Computed values

Within HSE06+D3(BJ), LaHCl2 in P6_3/mmc is found to have a theoretical band gap of 5.67 eV. Within SCAN+rVV10, MgO in P42/mnm is found to have a theoretical band gap of 4.11 eV. In the lab, MgO (rock-salt, Fm-3m) shows a band gap of 7.8 eV (approximate). Within HSE06, B5P3Sb2 in R3m (+2% equibiaxial strain in (0001)) is found to have a theoretical band gap of 0.85 eV. FeCoNiZnN in Pmmm was studied in HSE06, where its theoretical band gap equals 0.00 eV. WTiMo2Te8 in Pmm2 (under 0.5 GPa) was studied in HSE06, where its theoretical band gap equals 0.00 eV. Within PBEsol, PbSiGe2 in C2/m is found to have a theoretical band gap of 0.00 eV. Sc2Te in I4/mmm was studied in BEEF-vdW, where its theoretical band gap equals 0.00 eV. Cu2NiPt in P4/mmm (on the lattice of Cu2NiCo) was studied in r²SCAN-L, where its theoretical band gap equals 0.00 eV.